Computed values

r2SCAN meta-GGA predicts that an O atom (bonded to 1 In and 2 Ga; 2.57 Å from the defect) at an O vacancy holding one H (charge -1; as H on metal; the missing O was bonded to 2 In and 2 Ga; nearest metals Ga at 1.9 Å, In at 2.1 Å, In at 2.2 Å, Ga at 2.3 Å and Ga at 3.6 Å) in amorphous In-Ga oxide (In:Ga = 1:1) (remark: such values missed their lab check; a learned potential made the glass; metals trap two of the electrons, and in HSE06 such forms are almost never as stable as charge +1) has a nuclear quadrupole coupling constant C_Q of ¹⁷O of 6.18 MHz and a quadrupolar asymmetry of 0.43.

HSE06 on r2SCAN geometries predicts that an O atom (bonded to 3 Ga; 3.73 Å from the defect) at an O vacancy holding one H (charge +1; as H on metal; the missing O was bonded to 2 Ga and 1 Zn; nearest metals Zn at 1.7 Å, Ga at 1.8 Å, Ga at 3.1 Å, Ga at 3.3 Å and Ga at 3.3 Å) in amorphous Ga-Zn-O with Ga:Zn = 2:1 (remark: such values missed their lab check; a learned potential made the glass) has a nuclear quadrupole coupling constant C_Q of ¹⁷O of 4.17 MHz.

HSE06 on r2SCAN geometries gives an O atom (bonded to 2 Ga and 1 Zn at 1.83 to 1.96 Å) in amorphous In-Ga-Zn oxide (In:Ga:Zn = 1:4:1) (defect-free, quenched sample 3) (remark: such values missed their lab check; a learned potential made the glass) a nuclear quadrupole coupling constant C_Q of ¹⁷O of 5.64 MHz.

r2SCAN meta-GGA gives an O atom (bonded to 3 Ga; 3.24 Å from the defect) at an O vacancy holding one H (charge -1; as H on metal; the missing O was bonded to 3 Ga; nearest metals Ga at 1.9 Å, Ga at 2.1 Å, Ga at 2.4 Å, Ga at 2.7 Å and Ga at 3.4 Å) in amorphous In-Ga-O with In:Ga = 1:2 (remark: such values missed their lab check; a learned potential made the glass; it may ionize in a larger cell; metals trap two of the electrons, and in HSE06 such forms are almost never as stable as charge +1) a nuclear quadrupole coupling constant C_Q of ¹⁷O of 5.16 MHz and a quadrupolar asymmetry of 0.56.

HSE06 on r2SCAN geometries predicts that an O atom (bonded to 3 In and 1 Ga; 3.94 Å from the defect) at interstitial H (charge -1; as a hydroxyl; nearest metals Ga at 2.4 Å, In at 2.8 Å, Zn at 2.9 Å, Zn at 3.0 Å and Ga at 3.6 Å) in amorphous InGaZnO_x (In/Ga/Zn molar ratio 3/2/1) (remark: such values missed their lab check; a learned potential made the glass; it may ionize in a larger cell; metals trap two of the electrons, and in HSE06 such forms are almost never as stable as charge +1; includes a lasting rearrangement of the glass) has a nuclear quadrupole coupling constant C_Q of ¹⁷O of -2.27 MHz.

HSE06 on r2SCAN geometries gives an O atom (bonded to 3 Ga at 1.86 to 1.94 Å) in amorphous In-Ga-O with In:Ga = 1:5 (no defects, quench #3) (remark: such values missed their lab check; a learned potential made the glass) a nuclear quadrupole coupling constant C_Q of ¹⁷O of 5.07 MHz.

HSE06 on r2SCAN geometries predicts that an O atom (bonded to 2 In and 1 Ga; 3.93 Å from the defect) at interstitial H (charge +1; as a hydroxyl; nearest metals In at 2.4 Å, In at 2.4 Å, In at 3.0 Å, Ga at 3.1 Å and Ga at 3.1 Å) in amorphous In-Ga oxide (In:Ga = 2:1) (remark: such values missed their lab check; a learned potential made the glass) has a nuclear quadrupole coupling constant C_Q of ¹⁷O of 3.37 MHz.

r2SCAN meta-GGA gives an O atom (bonded to 1 Ga and 1 Zn; to 2 Ga and 1 Zn without the defect; 1.50 Å from the defect) at interstitial H (charge -1; as a hydroxyl; nearest metals In at 2.3 Å, Ga at 2.5 Å, Ga at 2.6 Å, Ga at 2.7 Å and Zn at 3.0 Å) in amorphous InGaZnO_x (In/Ga/Zn molar ratio 2/3/1) (remark: such values missed their lab check; a learned potential made the glass; metals trap two of the electrons, and in HSE06 such forms are almost never as stable as charge +1; includes a lasting rearrangement of the glass; the sign means little, as η is near 1) a nuclear quadrupole coupling constant C_Q of ¹⁷O of 3.15 MHz and a quadrupolar asymmetry of 0.97.

HSE06 on r2SCAN geometries gives an O atom (bonded to 1 Ga and 3 Zn; 3.33 Å from the defect) at an O vacancy (charge 0; the missing O was bonded to 2 Ga and 1 Zn; nearest metals Ga at 1.4 Å, Zn at 1.9 Å, Ga at 2.0 Å, Ga at 3.3 Å and Ga at 3.4 Å) in amorphous Ga-Zn-O with Ga:Zn = 1:1 (remark: such values missed their lab check; a learned potential made the glass) a nuclear quadrupole coupling constant C_Q of ¹⁷O of -3.76 MHz.

r2SCAN meta-GGA predicts that an O atom (bonded to 4 In at 2.07 to 2.23 Å) in amorphous In2O3 (a-In2O3) (no defects, quench #6) (remark: such values missed their lab check; a learned potential made the glass) has a nuclear quadrupole coupling constant C_Q of ¹⁷O of -3.17 MHz and a quadrupolar asymmetry of 0.36.

LAK on r2SCAN geometries gives an O atom (bonded to 1 In and 3 Zn; 3.09 Å from the defect) at interstitial H (charge -1; as H on metal; nearest metals Zn at 1.6 Å, In at 2.0 Å, Zn at 2.7 Å, Zn at 2.8 Å and Zn at 3.1 Å) in amorphous InGaZnO_x (In/Ga/Zn molar ratio 4/2/3) (remark: such values missed their lab check; a learned potential made the glass; usually not the lowest form at this charge; includes a lasting rearrangement of the glass) a nuclear quadrupole coupling constant C_Q of ¹⁷O of 2.74 MHz.

HSE06 on r2SCAN geometries predicts that an O atom (bonded to 2 In, 1 Ga and 1 Zn at 1.84 to 2.30 Å) in amorphous In-Ga-Zn oxide (In:Ga:Zn = 2:1:3) (defect-free, quenched sample 5) (remark: such values missed their lab check; a learned potential made the glass; the sign means little, as η is near 1) has a nuclear quadrupole coupling constant C_Q of ¹⁷O of -2.56 MHz.

r2SCAN meta-GGA gives an O atom (bonded to 2 Ga and 2 Zn at 1.88 to 2.13 Å) in amorphous In-Ga-Zn oxide (In:Ga:Zn = 1:3:6) (defect-free, quenched sample 6) (remark: such values missed their lab check; a learned potential made the glass) a nuclear quadrupole coupling constant C_Q of ¹⁷O of -4.02 MHz and a quadrupolar asymmetry of 0.27.

HSE06 on r2SCAN geometries predicts that an O atom (bonded to 1 Ga and 2 Zn; 2.64 Å from the defect) at an O vacancy (charge 0; the missing O was bonded to 1 Ga and 3 Zn; nearest metals Ga at 1.4 Å, Zn at 1.6 Å, Zn at 2.2 Å, Zn at 2.3 Å and Zn at 3.2 Å) in amorphous Ga-Zn-O with Ga:Zn = 1:2 (remark: such values missed their lab check; a learned potential made the glass) has a nuclear quadrupole coupling constant C_Q of ¹⁷O of 5.05 MHz.

LAK on r2SCAN geometries gives an O atom (bonded to 1 In, 1 Ga and 1 Zn; to 3 In and 1 Ga without the defect; 2.33 Å from the defect) at an O vacancy with one H 4.1 Å away (charge -1; as H on metal; the missing O was bonded to 3 In and 1 Ga; the metals nearest to the vacant site are In at 1.6 Å, In at 1.7 Å, In at 2.5 Å, In at 3.3 Å and In at 3.4 Å) in amorphous InGaZnO_x (In/Ga/Zn molar ratio 4/1/1) (remark: such values missed their lab check; a learned potential made the glass; it may ionize in a larger cell; metals trap two of the electrons, and in HSE06 such forms are almost never as stable as charge +1) a nuclear quadrupole coupling constant C_Q of ¹⁷O of 2.68 MHz.

HSE06 on r2SCAN geometries predicts that an O atom (bonded to 3 Ga; 3.72 Å from the defect) at interstitial H (charge -1; as a hydroxyl; nearest metals Ga at 2.4 Å, Ga at 2.5 Å, Ga at 2.5 Å, Ga at 2.6 Å and Zn at 2.6 Å) in amorphous Ga-Zn-O with Ga:Zn = 5:1 (remark: such values missed their lab check; a learned potential made the glass; metals trap two of the electrons; includes a lasting rearrangement of the glass) has a nuclear quadrupole coupling constant C_Q of ¹⁷O of 5.92 MHz.

HSE06 on r2SCAN geometries predicts that an O atom (bonded to 3 In; to 4 In without the defect; 2.00 Å from the defect) at an O vacancy with one H 3.2 Å away (charge -1; as H on metal; the missing O was bonded to 4 In; the metals nearest to the vacant site are In at 1.8 Å, In at 1.8 Å, In at 2.4 Å, In at 3.8 Å and In at 3.8 Å) in amorphous In-Ga oxide (In:Ga = 3:1) (remark: such values missed their lab check; a learned potential made the glass; metals trap two of the electrons, and in HSE06 such forms are almost never as stable as charge +1) has a nuclear quadrupole coupling constant C_Q of ¹⁷O of 6.09 MHz.

r2SCAN meta-GGA gives an O atom (bonded to 4 Zn; 3.94 Å from the defect) at interstitial H (charge +1; as a hydroxyl; nearest metals Zn at 2.4 Å, In at 2.6 Å, In at 2.7 Å, Zn at 2.9 Å and Zn at 3.0 Å) in amorphous InGaZnO_x (In/Ga/Zn molar ratio 1/1/2) (remark: such values missed their lab check; a learned potential made the glass) a nuclear quadrupole coupling constant C_Q of ¹⁷O of 3.33 MHz and a quadrupolar asymmetry of 0.54.

LAK on r2SCAN geometries gives an O atom (bonded to 1 In and 3 Zn; 3.33 Å from the defect) at an O vacancy (charge +2; the missing O was bonded to 4 Zn; nearest metals Zn at 2.1 Å, Zn at 2.4 Å, Zn at 2.5 Å, Zn at 3.1 Å and Zn at 3.2 Å) in amorphous In-Zn-O with In:Zn = 1:5 (remark: such values missed their lab check; a learned potential made the glass; includes a lasting rearrangement of the glass) a nuclear quadrupole coupling constant C_Q of ¹⁷O of 1.27 MHz.

r2SCAN meta-GGA predicts that an O atom (bonded to 2 In and 2 Zn; to 3 In and 2 Zn without the defect; 3.37 Å from the defect) at an O vacancy with two H 4.3 Å away (charge 0; as two H on metals; the missing O was bonded to 4 In; the metals nearest to the vacant site are In at 2.2 Å, In at 2.7 Å, In at 2.7 Å, In at 2.9 Å and Zn at 3.0 Å) in amorphous In-Zn oxide (In:Zn = 1:2) (remark: such values missed their lab check; a learned potential made the glass; includes a lasting rearrangement of the glass) has a nuclear quadrupole coupling constant C_Q of ¹⁷O of -1.28 MHz and a quadrupolar asymmetry of 0.73.

LAK on r2SCAN geometries gives an O atom (bonded to 3 In and 1 Zn; 2.89 Å from the defect) at an O vacancy with one H 2.7 Å away (charge -1; as H on metal; the missing O was bonded to 1 Ga and 2 Zn; the metals nearest to the vacant site are Ga at 1.4 Å, Zn at 1.8 Å, Ga at 2.9 Å, Zn at 3.4 Å and Ga at 3.7 Å) in low-density non-crystalline InGaZnO4 (mass density 5.53 g/cm³) (remark: such values missed their lab check; a learned potential made the glass; metals trap two of the electrons, and in HSE06 such forms are almost never as stable as charge +1) a nuclear quadrupole coupling constant C_Q of ¹⁷O of -2.29 MHz.

HSE06 on r2SCAN geometries predicts that an O atom (of a hydroxyl; neighbours Zn at 1.96 Å (which has 4 O), In at 2.30 Å (6 O), In at 2.30 Å (5 O); H at 0.975 Å; 0.98 Å from the defect) at interstitial H (charge +1; as a hydroxyl; nearest metals In at 2.6 Å, Zn at 2.6 Å, In at 2.7 Å, In at 2.7 Å and In at 3.0 Å) in amorphous In-Zn-O with In:Zn = 2:1 (remark: such values missed their lab check; a learned potential made the glass; includes a lasting rearrangement of the glass) has a nuclear quadrupole coupling constant C_Q of ¹⁷O of -5.69 MHz and a quadrupolar asymmetry of 0.23.

r2SCAN meta-GGA gives an O atom (bonded to 2 In and 2 Zn; 2.66 Å from the defect) at interstitial H (charge -1; as H on metal; nearest metals Zn at 1.6 Å, In at 2.6 Å, Zn at 2.7 Å, Ga at 3.1 Å and Zn at 3.1 Å) in amorphous InGaZnO_x (In/Ga/Zn molar ratio 5/1/6) (remark: such values missed their lab check; a learned potential made the glass; usually not the lowest form at this charge; includes a lasting rearrangement of the glass) a nuclear quadrupole coupling constant C_Q of ¹⁷O of 5.56 MHz and a quadrupolar asymmetry of 0.17.

HSE06 on r2SCAN geometries gives an O atom (bonded to 3 In and 1 Zn; 2.54 Å from the defect) at an O vacancy holding two H (charge +2; as one H on metal and a hydroxyl; the missing O was bonded to 3 In and 1 Zn; nearest metals Zn at 1.8 Å, In at 2.2 Å, In at 2.3 Å, In at 2.8 Å and In at 3.0 Å) in amorphous In-Zn-O with In:Zn = 1:1 (remark: such values missed their lab check; a learned potential made the glass; the sign means little, as η is near 1) a nuclear quadrupole coupling constant C_Q of ¹⁷O of -1.85 MHz.

HSE06 on r2SCAN geometries predicts that an O atom (bonded to 3 In and 1 Zn at 1.95 to 2.28 Å) in amorphous InGaZnO_x (In/Ga/Zn molar ratio 3/1/1) (no defects, quench #6) (remark: such values missed their lab check; a learned potential made the glass) has a nuclear quadrupole coupling constant C_Q of ¹⁷O of 2.35 MHz.

HSE06 on r2SCAN geometries gives an O atom (bonded to 3 In and 2 Zn; 3.41 Å from the defect) at interstitial H (charge +1; as a hydroxyl; nearest metals Zn at 2.4 Å, In at 2.7 Å, In at 2.8 Å, In at 3.0 Å and In at 3.5 Å) in amorphous In-Zn-O with In:Zn = 5:1 (remark: such values missed their lab check; a learned potential made the glass) a nuclear quadrupole coupling constant C_Q of ¹⁷O of 1.84 MHz.

HSE06 on r2SCAN geometries gives an O atom (bonded to 2 In and 1 Zn; 3.44 Å from the defect) at an O vacancy (charge 0; the missing O was bonded to 2 In and 1 Zn; nearest metals Zn at 1.2 Å, In at 1.9 Å, In at 2.1 Å, Zn at 3.2 Å and Zn at 3.4 Å) in amorphous In-Zn-O with In:Zn = 1:3 (remark: such values missed their lab check; a learned potential made the glass) a nuclear quadrupole coupling constant C_Q of ¹⁷O of 4.83 MHz.